DFT results

gaseous WF2, name: tungsten difluoride by ωB97M-V//ωB97X-D3(BJ) (remark: not checked against measurements; a ground state's spin is unsure) → vertical IP 8.87 eV, adiabatic ionization energy 8.76 eV, vertical electron affinity 0.90 eV, adiabatic electron affinity EA_ad 0.95 eV, anion VDE 1.34 eV
gaseous Sn(NH2)3, name: triamidotin by r2SCAN-D4//ωB97X-D3(BJ) (remark: not checked against measurements) → vertical IP 7.33 eV, vertical electron affinity 1.20 eV, adiabatic electron affinity EA_ad 1.84 eV, anion VDE 2.09 eV
gaseous Hdmap, name: 1-dimethylamino-2-propanol by PBE0-D3(BJ)//ωB97X-D3(BJ) → vertical IP 8.55 eV, adiabatic ionization energy 7.37 eV
gaseous Ni(CO)2(OH2), name: aquadicarbonylnickel by B2GP-PLYP-D3(BJ)//ωB97X-D3(BJ) (remark: not checked against measurements; the double hybrid and the other functionals disagree) → vertical IP 8.98 eV, adiabatic ionization energy 8.41 eV
gaseous B(SH)3, name: tris(sulfanyl)borane by CCSD(T)//ωB97X-D3(BJ) (remark: not checked against measurements) → vertical IP 9.88 eV, adiabatic ionization energy 9.72 eV
gaseous AlH(OiPr), name: hydrido(isopropoxo)aluminium by PBE0-D3(BJ)//ωB97X-D3(BJ) (remark: not checked against measurements) → vertical IP 7.69 eV, adiabatic ionization energy 6.79 eV, vertical electron affinity 0.72 eV, adiabatic electron affinity EA_ad 1.10 eV, anion VDE 1.42 eV
gaseous Al(NEt2)2, name: bis(diethylamido)aluminium by B2GP-PLYP-D3(BJ)//ωB97X-D3(BJ) (remark: not checked against measurements) → vertical IP 6.70 eV, adiabatic ionization energy 5.49 eV, vertical electron affinity 0.53 eV, adiabatic electron affinity EA_ad 1.11 eV, anion VDE 1.44 eV
gaseous GaMe(OH), name: hydroxo(methyl)gallium by PBE0-D3(BJ)//ωB97X-D3(BJ) (remark: not checked against measurements) → vertical IP 7.76 eV, adiabatic ionization energy 6.73 eV, vertical electron affinity 0.90 eV, adiabatic electron affinity EA_ad 1.25 eV, anion VDE 1.49 eV
gaseous Si2HCl5, name: pentachlorodisilane by ωB97M-V//ωB97X-D3(BJ) → vertical IP 10.47 eV, adiabatic ionization energy 9.70 eV, adiabatic electron affinity EA_ad 1.05 eV
gaseous TaF5(CO), name: carbonylpentafluorotantalum by B2GP-PLYP-D3(BJ)//ωB97X-D3(BJ) (remark: not checked against measurements) → vertical IP 14.17 eV, adiabatic ionization potential with rearrangement of the cation 11.52 eV, vertical electron affinity 0.26 eV, adiabatic electron affinity EA_ad 1.69 eV, anion VDE 2.75 eV
gaseous AsOI, name: iodooxoarsenic by B2GP-PLYP-D3(BJ)//ωB97X-D3(BJ) (remark: not checked against measurements) → vertical IP 10.17 eV, adiabatic ionization energy 9.44 eV, adiabatic electron affinity EA_ad 1.92 eV
gaseous Ta(NMe2)3, name: tris(dimethylamido)tantalum by B2GP-PLYP-D3(BJ)//ωB97X-D3(BJ) (remark: not checked against measurements) → vertical IP 4.96 eV, adiabatic ionization energy 4.88 eV
gaseous Te(SiMe3)Cl, name: chloro(trimethylsilyl)tellurium by CCSD(T)//ωB97X-D3(BJ) (remark: not checked against measurements) → vertical IP 8.19 eV, adiabatic ionization energy 7.97 eV, vertical electron affinity 0.60 eV, adiabatic electron affinity EA_ad 1.72 eV, anion VDE 2.72 eV
gaseous (CH2SiH2)2, name: 1,3-disilacyclobutane by PBE0-D3(BJ)//ωB97X-D3(BJ) → vertical IP 9.60 eV, adiabatic ionization energy 9.01 eV
gaseous MoF4, name: molybdenum tetrafluoride by PBE0-D3(BJ)//ωB97X-D3(BJ) (remark: not checked against measurements) → vertical IP 10.06 eV, adiabatic ionization energy 9.48 eV, vertical electron affinity 0.26 eV, adiabatic electron affinity EA_ad 2.32 eV, anion VDE 3.74 eV
gaseous AlH(NMe2)2, name: bis(dimethylamido)hydridoaluminium by CCSD(T)//ωB97X-D3(BJ) → vertical IP 8.05 eV